Compound & System & Method & Remark & Result \\
\hline
layered hexagonal AlN with Zr donors on 6.25% of the cation sublattice and compensating metal-site vacancies on 2.08% of it, flat layers imposed & zero external stress, random alloy modelled by one Al$_{44}$Zr$_{3}$N$_{48}$ SQS & HSE06 on r2SCAN+rVV10 geometries & this method missed its lab check & calculated band-gap energy (counting any defect levels) 4.03 eV \\
tetragonal (P42/nmc) HfO2 with Y on 12.5% of the cation sites and compensating vacancies on 3.12% of the O sites & clamped to the polar phase's (111) plane at +2% biaxial strain, in its own lowest orientation, one quasi-random Hf28Y4O62 cell & HSE06 on r2SCAN+rVV10 geometries & not checked against measurements; the tetragonal cell is distorted, and is tetragonal only on average & calculated band-gap energy (counting any defect levels) 5.87 eV \\
polar orthorhombic (Pca21) HfO2 with Ti on 12.5% of the cation sites & (111) film at +2% biaxial strain, one quasi-random Hf28Ti4O64 cell & HSE06 on r2SCAN+rVV10 geometries & not checked against measurements & calculated band-gap energy (counting any defect levels) 4.63 eV \\
180° ferroelectric domain wall on (100) in tetragonal BaTiO$_{3}$ & -3% epitaxial strain, polar axis along the film normal & r2SCAN+rVV10 & not checked against measurements & calculated band-gap energy (of a single domain, on the supercell's k-mesh) 2.35 eV; calculated band-gap energy (with the walls, on the supercell's k-mesh) 2.33 eV; valence band maximum relative to that of a single domain 0.00 eV; conduction band edge energy referenced to the single-domain conduction band edge -0.01 eV \\
Ruddlesden-Popper Sr4Ti3O10 & (001) film at -0.5% biaxial strain, space group Cmce & DD-PBE0 on r2SCAN+rVV10 geometries & not checked against measurements & calculated band-gap energy 3.50 eV \\
In/Ta co-doped tetragonal HfO$_{2}$ (P42/nmc) with 3.12% In and 3.12% Ta on the cation sites & zero external stress, random alloy modelled by one Hf$_{30}$InTaO$_{64}$ SQS & HSE06 on r2SCAN+rVV10 geometries & not checked against measurements & calculated band-gap energy (counting any defect levels) 5.66 eV \\
La-doped layered hexagonal GaN (8.33% of cation sites, layers held flat) & pinned to the wurtzite polymorph's (0001) surface mesh, biaxial in-plane strain of +1%, cation disorder from a single Ga$_{44}$La$_{4}$N$_{48}$ SQS & r2SCAN+rVV10 & the same calculation in HSE06 missed its lab check & calculated band-gap energy (counting any defect levels) 2.01 eV \\
antipolar orthorhombic HfO$_{2}$ (space group Pbca) in which vanadium substitutes for 12.5% of the cations and nitrogen for 6.25% of the anions & zero external stress, random alloy modelled by one Hf$_{28}$V$_{4}$O$_{60}$N$_{4}$ SQS & HSE06 on r2SCAN+rVV10 geometries & not checked against measurements & calculated band-gap energy (counting any defect levels) 3.64 eV \\